Q: What does r2SCAN + Boltzmann transport with a constant mean free path give for TaPt3 [P21/m] (relaxed using the r2SCAN functional, a the shortest axis and c the longest) (remark: this method missed its lab check; so anisotropic that a polycrystal's value can lie far from the mean)?
A: The nH(295 K) from the magnitude of the mean Hall coefficient is 1.23 ×10²² cm⁻³ and the μ_Hall/ℓ (T = 295 K, MFP ℓ in nm) is 1.82 cm²/Vs.

Q: What does LAK + Boltzmann transport with a constant mean free path give for LaMgGa [P-62m] (DFT-r2SCAN optimised crystal structure) (remark: the same calculation in r2SCAN missed its lab check; so anisotropic that a polycrystal's value can lie far from the mean)?
A: The nH(295 K) from the magnitude of the mean Hall coefficient is 0.227 ×10²² cm⁻³ and the μ_Hall/ℓ (T = 295 K, MFP ℓ in nm) is 1.92 cm²/Vs.

Q: What does PBEsol + Boltzmann transport with a constant mean free path give for Pd3Te2 [Cmcm] (crystal structure from r2SCAN, cell edges a, c, b in order of increasing length) (remark: the same calculation in r2SCAN missed its lab check; so anisotropic that a polycrystal's value can lie far from the mean)?
A: The nH(295 K) from the magnitude of the mean Hall coefficient is 4.09 ×10²² cm⁻³ and the μ_Hall/ℓ (T = 295 K, MFP ℓ in nm) is 1.18 cm²/Vs.

Q: What does LAK + Boltzmann transport with a constant mean free path give for Ba3Sn5 [Cmcm] (r2SCAN-relaxed structure, b < a < c) (remark: the same calculation in r2SCAN missed its lab check)?
A: The nH(295 K) from the magnitude of the mean Hall coefficient is 1.70 ×10²² cm⁻³ and the μ_Hall/ℓ (T = 295 K, MFP ℓ in nm) is 0.903 cm²/Vs.

Task: estimate the r2SCAN+SOC + Boltzmann transport with a constant mean free path result for Li4Ba3Bi4 [Immm] (relaxed using the r2SCAN functional, a the shortest axis and c the longest) (remark: the same calculation in r2SCAN missed its lab check; without dispersion, so weakly bound layers or chains may lie too far apart; so anisotropic that a polycrystal's value can lie far from the mean).
Answer: nH(295 K) from the magnitude of the mean Hall coefficient 0.175 ×10²² cm⁻³ and μ_Hall/ℓ (T = 295 K, MFP ℓ in nm) 3.79 cm²/Vs

Task: estimate the r2SCAN+SOC + Boltzmann transport with a constant mean free path result for RuSb [Pnma] (r2SCAN-relaxed structure, b < a < c) (remark: the same calculation in r2SCAN missed its lab check).
Answer: nH(295 K) from the magnitude of the mean Hall coefficient 4.08 ×10²² cm⁻³ and μ_Hall/ℓ (T = 295 K, MFP ℓ in nm) 1.21 cm²/Vs

Q: What does LAK + Boltzmann transport with a constant mean free path give for ScCuSi [Pnma] (r2SCAN-relaxed structure, b < a < c) (remark: the same calculation in r2SCAN missed its lab check)?
A: The nH(295 K) from the magnitude of the mean Hall coefficient is 1.06 ×10²² cm⁻³ and the μ_Hall/ℓ (T = 295 K, MFP ℓ in nm) is 1.64 cm²/Vs.

Q: What does r2SCAN + Boltzmann transport with a constant mean free path give for Y2Ni2Ga [Immm] (relaxed using the r2SCAN functional, a the shortest axis and c the longest) (remark: this method missed its lab check; so anisotropic that a polycrystal's value can lie far from the mean)?
A: The nH(295 K) from the magnitude of the mean Hall coefficient is 2.25 ×10²² cm⁻³ and the μ_Hall/ℓ (T = 295 K, MFP ℓ in nm) is 1.90 cm²/Vs.

Task: estimate the r2SCAN+SOC + Boltzmann transport with a constant mean free path result for ZrCuGa [P63/mmc] (r2SCAN structure) (remark: the same calculation in r2SCAN missed its lab check; the lattice has imaginary phonons at 295 K in one or more functionals).
Answer: nH(295 K) from the magnitude of the mean Hall coefficient 3.18 ×10²² cm⁻³ and μ_Hall/ℓ (T = 295 K, MFP ℓ in nm) 1.80 cm²/Vs

Task: estimate the LAK + Boltzmann transport with a constant mean free path result for IrO2 [P42/mnm] (DFT-r2SCAN optimised crystal structure) (remark: the same calculation in r2SCAN missed its lab check).
Answer: nH(295 K) from the magnitude of the mean Hall coefficient 7.98 ×10²² cm⁻³ and μ_Hall/ℓ (T = 295 K, MFP ℓ in nm) 0.653 cm²/Vs

Task: estimate the r2SCAN+SOC + Boltzmann transport with a constant mean free path result for CaIrSi3 [I4mm] (DFT-r2SCAN optimised crystal structure) (remark: the same calculation in r2SCAN missed its lab check).
Answer: nH(295 K) from the magnitude of the mean Hall coefficient 3.90 ×10²² cm⁻³ and μ_Hall/ℓ (T = 295 K, MFP ℓ in nm) 1.00 cm²/Vs

Task: estimate the r2SCAN + Boltzmann transport with a constant mean free path result for Cu2GeS3 [Imm2] (r2SCAN structure, axes a < c < b) (remark: this method missed its lab check; its Fermi surface is small, so slight doping could change this greatly; it has a gap, or nearly one, in some functional, so may be no metal; so anisotropic that a polycrystal's value can lie far from the mean).
Answer: nH(295 K) from the magnitude of the mean Hall coefficient 0.00952 ×10²² cm⁻³ and μ_Hall/ℓ (T = 295 K, MFP ℓ in nm) 10.1 cm²/Vs

Q: What does PBEsol + Boltzmann transport with a constant mean free path give for ordered Mg0.625Hg0.375 [P63/mcm] (DFT-r2SCAN optimised crystal structure) (remark: the same calculation in r2SCAN missed its lab check)?
A: The nH(295 K) from the magnitude of the mean Hall coefficient is 1.65 ×10²² cm⁻³ and the μ_Hall/ℓ (T = 295 K, MFP ℓ in nm) is 2.38 cm²/Vs.

Task: estimate the r2SCAN+SOC + Boltzmann transport with a constant mean free path result for MoGe2 [Pnma] (r2SCAN-relaxed structure, b < a < c) (remark: the same calculation in r2SCAN missed its lab check).
Answer: nH(295 K) from the magnitude of the mean Hall coefficient 1.02 ×10²² cm⁻³ and μ_Hall/ℓ (T = 295 K, MFP ℓ in nm) 0.600 cm²/Vs

Task: estimate the r2SCAN+SOC + Boltzmann transport with a constant mean free path result for Ir2Si [Pnma] (r2SCAN structure, axes b < a < c) (remark: the same calculation in r2SCAN missed its lab check).
Answer: nH(295 K) from the magnitude of the mean Hall coefficient 8.05 ×10²² cm⁻³ and μ_Hall/ℓ (T = 295 K, MFP ℓ in nm) 0.398 cm²/Vs

Q: What does PBEsol + Boltzmann transport with a constant mean free path give for Li2AuGe [F-43m] (r2SCAN structure) (remark: the same calculation in r2SCAN missed its lab check)?
A: The nH(295 K) from the magnitude of the mean Hall coefficient is 3.20 ×10²² cm⁻³ and the μ_Hall/ℓ (T = 295 K, MFP ℓ in nm) is 1.78 cm²/Vs.